{"formula": "FeAlF6", "sg": "P-31c", "case": "V_{Al}^{0} center, 48 atoms per supercell", "xc": "r²SCAN", "net magnetic moment of the simulation cell (spin only) [μ_B]": 27, "largest local spin magnetic moment μ_spin [μ_B]": 3.670}
{"formula": "InAlO3", "case": "(100) film, around 10 Å in thickness, indices relative to the ordered structure's axes", "xc": "PBEsol", "ionisation energy [eV]": 6.79}